Simulation summary

We ran MACE-MPA-0+D3(BJ) (machine-learned potential) on SrAgAsO4 in Cmcm and found that its cell volume per atom is 15.4 Å3/atom. When Li2AgAuHfS4 in I222 is calculated with DFT (r2SCAN), the cell volume per atom is 22.0 Å3/atom.